[rigid-ion Morse (force field)] cassiterite (SnO2), +1.5% strain applied along the [100] axis: energy relative to the unstrained cell = 1.513 meV/atom, uniaxial stress, positive in tension = 2.739 GPa